[r²SCAN] NaSiBS4 in I-4: magnetization M = 0.00 Bohr magnetons per atom
[optB86b-vdW] SnS in P63mc: density ρ = 4.78 g/cm3, energy above the convex hull of competing phases = 94 meV/atom, electronic density of states at the Fermi level N(EF) = 0.08 per eV per atom [experimental value: SnS (herzenbergite, Pnma): density 5.22 g/cm³]
[r²SCAN+rVV10] Nb3TeBr4Cl3 in P3m1: volume = 26.2 Å^3/atom
[r²SCAN+rVV10] PbBiO2I in P4/mmm, no. 123: shear elastic modulus = 29 GPa, Young's modulus of elasticity = 74 GPa
[r²SCAN+U] NaNiInF6 in P4_2nm, no. 102: density ρ = 4.43 g/cm3, energy above the convex hull of competing phases = 7 meV/atom
[r²SCAN+U] MnVReO7 in R3, no. 146: density ρ = 3.55 g/cm3, energy above the convex hull of competing phases = 80 meV/atom
[r²SCAN+U+rVV10] Li4VI6F in Cm: current spin polarization along the optimal direction = 0.0 %, largest altermagnetic splitting between spin-up and spin-down bands = 0.00 eV, average altermagnetic spin splitting = 0.000 eV
[r²SCAN+U] K2NaFeF6 in Fm-3m: largest local moment = 4.09 μB, spontaneous magnetization = 0.00 T, E(lowest non-FM order) − E(FM) = -1 meV per magnetic atom